First-principles data

1. amorphous InGaZnO4, O atom (bonded to 2 In and 1 Zn; to 3 In and 1 Zn without the defect; 2.75 Å from the defect) at an O vacancy holding one H (charge -1; as H on metal; the missing O was bonded to 1 In, 1 Ga and 2 Zn; nearest metals Ga at 2.0 Å, In at 2.1 Å, Zn at 2.3 Å, Zn at 2.4 Å and In at 3.6 Å): r²SCAN (remark: such values missed their lab check; a learned potential made the glass; it may ionize in a larger cell; metals trap two of the electrons, and in HSE06 such forms are almost never as stable as charge +1; the sign means little, as η is near 1) quadrupole coupling C_Q of ¹⁷O 1.95 MHz, field-gradient asymmetry η 0.92